r2SCAN + SOC gives chalcopyrite GaInSb2 (remark: The undoped crystal's own electrons and holes change the coefficient by 10 μV/K or more up to 10¹⁸ per cm³ at 300 K, up to 10¹⁹ at 600 K and up to 10¹⁹ at 900 K, and the second set's often at heavier doping and lower temperature too. Those values, of which some even have their sign reversed, hang on the gap, and on giving electrons and holes the same relaxation time. r2SCAN usually makes a gap too narrow. HSE06 gives these bands a gap of 0.39 eV) a undoped Seebeck coefficient (300 K) of -108 μV/K, a undoped Seebeck coefficient (600 K) of -90 μV/K and a undoped Seebeck coefficient (900 K) of -123 μV/K.
r2SCAN meta-GGA predicts that cubic ZrCa6S8 (Fm-3m, no. 225) has a formation energy of -2.33 eV per atom.
r2SCAN meta-GGA gives tetragonal aluminium monoxycarbide (P-4m2, no. 115) (for T = 600 K) a median free path (heat carriers) of 14 nm, a median speed (heat carriers) of 5.3 km/s and a median lifetime (heat carriers) of 2.4 ps.
r2SCAN + SOC predicts that free holes in monoclinic AlCa2SbO6 (P2_1/c, no. 14) has a Seebeck coefficient at 900 K (doping 1e+18 per cm³) of 843 μV/K, a Seebeck coefficient at 900 K (doping 1e+19 per cm³) of 645 μV/K, a Seebeck coefficient at 900 K (doping 1e+20 per cm³) of 447 μV/K and a Seebeck coefficient at 900 K (doping 1e+21 per cm³) of 252 μV/K.
r2SCAN meta-GGA gives mückeite (NiCuBiS3) (for T = 300 K) a median free path (heat carriers) of 66 nm, a median speed (heat carriers) of 1.7 km/s and a median lifetime (heat carriers) of 42 ps.
r2SCAN+rVV10 gives trigonal GaGeSe3 (P-31m, no. 162) (for T = 300 K) a median speed (heat carriers along the worst direction) of 2.0 km/s and a median lifetime (heat carriers along the worst direction) of 77 ps.
When MoO3 (Pnma) is measured, the highest zone-centre phonon is 1004 cm⁻¹ (298 K, b_u Mo-O stretch, infrared). r2SCAN meta-GGA predicts that orthorhombic molybdic anhydride (Pnma, no. 62) (remark: has imaginary modes; without LO-TO splitting) has a highest zone-center phonon frequency of 1034 cm⁻¹.
r2SCAN+U gives tetragonal Ni2La2O5 (P4_2/m, no. 84) a mean phonon frequency (La) of 143 cm-1, a mean phonon frequency (Ni) of 267 cm-1 and a mean phonon frequency (O) of 422 cm-1.